Simulation summary

HSE06 on r2SCAN geometries gives an O atom (bonded to 1 In and 3 Zn; 3.24 Å from the defect) at an O vacancy (charge 0; the missing O was bonded to 2 Ga and 1 Zn; nearest metals Zn at 1.6 Å, Ga at 1.8 Å, Ga at 1.8 Å, Zn at 3.2 Å and In at 3.4 Å) in amorphous InGaZnO₄ cooled from the melt at 270 K/ps (remark: such values missed their lab check; a learned potential made the glass) an oxygen-17 quadrupolar coupling C_Q of 1.48 MHz.

HSE06 gives a vacant O site with nitrogen introduced, located close to where amorphous Al₂O₃ meets the (001) face of bixbyite In₂O₃ (z = 0.1 Å into amorphous Al₂O₃, with z = 0 at interface 1) (remark: one site in one model; one charge is only metastable; includes a wider rearrangement of the stack; this method missed its lab check) a thermodynamic charge transition level ε(+2/+1) above the valence-band maximum of bixbyite In₂O₃ of 2.88 eV.